First-principles data

When wurtzite BeO is calculated with r²SCAN, the minimum principal value of the onsite force-constant tensor Φ_ii of the beryllium atom is 15.8 eV/Å², the on-site force constant of Be along the intermediate principal axis is 16.9 eV/Å² and the on-site IFC of Be (stiffest axis) is 16.9 eV/Å².
When the point defect Be_Si in beta-Si3N4 (net charge -2 e) is calculated with r²SCAN, the minimum principal value of the onsite force-constant tensor Φ_ii of the beryllium atom is 11.6 eV/Å², the on-site force constant of Be along the intermediate principal axis is 12.8 eV/Å² and the on-site IFC of Be (stiffest axis) is 13.5 eV/Å².
We ran r²SCAN on Be on Ga's site in ZnInGaO4 in R3m (ordered model, charge -1) and found that its minimum principal value of the onsite force-constant tensor Φ_ii of the beryllium atom is 9.3 eV/Å², its on-site force constant of Be along the intermediate principal axis is 9.3 eV/Å² and its on-site IFC of Be (stiffest axis) is 13.7 eV/Å².
We ran r²SCAN on the point defect Be_B in cubic BAs in F-43m (net charge -1 e) and found that its isotropic on-site force constant of Be is 13.8 eV/Å².
We ran r²SCAN on the point defect Be_Al in corundum (Al2O3) (q = +3, Be displaced from the lattice site after relaxation) and found that its minimum principal value of the onsite force-constant tensor Φ_ii of the beryllium atom is 12.2 eV/Å², its on-site force constant of Be along the intermediate principal axis is 15.4 eV/Å² and its on-site IFC of Be (stiffest axis) is 26.1 eV/Å².